DFT results

Calculations on V2TaNbO8 (C222) (-1.5% biaxial strain in the (001) plane) with GGA-PBE yield a lattice constant a of 5.425 Å, a unit-cell parameter b of 9.690 Å, a c of 5.598 Å, a crystal density of 5.685 g/cm3, a mean nearest-neighbour (NN) spacing of 1.987 Å and a min. O–1NN distance of 1.980 Å. With GGA-PBEsol, we obtain for LaLuF6 (P2/m) (remark: without LO-TO splitting) an ω<sub>max</sub>(Γ) of 449 cm-1. Calculations on Cd<sub>2</sub>ZnSe<sub>3</sub> (#119) (+2% biaxial strain parallel to (001)) with PET-OMat-S (machine-learned potential) yield an energy difference ΔE with respect to the unstrained lattice of 3.297 meV per atom and a half-trace of the in-plane stress tensor (compression negative) of 0.937 GPa. Calculations on Sr<sub>6</sub>CN<sub>2</sub>Te (#123) (pressurized to 6 GPa) with GLLB-SC yield a calculated direct band gap of 1.231 eV.